Sn$_{3}$SbO$_{4}$F$_{3}$ (R3, rhombohedral) | SevenNet-l3i5 (machine-learned potential) | formation energy: -1.69 eV/atom
Pd3Al (I4/mmm) | PET-OMAD-S (machine-learned potential) | formation energy: -0.64 eV/atom
LaIrCoO$_{6}$ (P312, trigonal) | BLYP (remark: doubtful: it includes the strain energy of another functional's geometry) | formation energy: -1.71 eV/atom
Sr$_{2}$GeF$_{8}$ (C2/m, monoclinic) | DFT-PBEsol | formation energy: -3.30 eV/atom
Ca$_{2}$TiRh$_{3}$ (R-3m, rhombohedral) | DFT (LDA) (remark: doubtful: it includes the strain energy of another functional's geometry) | formation energy: -0.55 eV/atom
Rb2SrCdBi2 (P-4m2) | WC (remark: doubtful: it includes the strain energy of another functional's geometry) | formation energy: -0.53 eV/atom
Nb$_{2}$Se$_{5}$ (Pmma, orthorhombic) | DFT (LDA) (remark: doubtful: it includes the strain energy of another functional's geometry) | formation energy: -0.36 eV/atom
Sr$_{3}$ZnS$_{4}$ (P4/mmm, tetragonal) | DFT-r2SCAN | formation energy: -1.87 eV/atom
LuAgCuAl (F-43m, cubic) | DFT (LDA) | formation energy: -0.34 eV/atom
Pb$_{2}$Sb$_{2}$Te$_{3}$S$_{2}$ (Cm, monoclinic) | DFT-PBEsol | formation energy: -0.20 eV/atom
ordered Sn$_{0.5}$Si$_{0.5}$As (I-42d, tetragonal) | MS1 | formation energy: 0.15 eV/atom
AuAlSTe (I2$_{1}$2$_{1}$2$_{1}$, orthorhombic) | DFT-r2SCAN (remark: doubtful: it includes the strain energy of another functional's geometry) | formation energy: -0.48 eV/atom
Zr4AlN5 (R-3m) | MACE-MPA-0 (machine-learned potential) | formation energy: -1.54 eV/atom
CdSnSe (R3m) | RPA@r²SCAN (remark: doubtful: it includes the strain energy of another functional's geometry) | formation energy: 0.00 eV/atom
Ca$_{3}$GdNP$_{2}$ (Immm, orthorhombic) | DFT-r2SCAN | formation energy: -1.41 eV/atom
HfVIr$_{6}$ (Fm-3m, cubic) | DFT-r2SCAN | formation energy: -0.69 eV/atom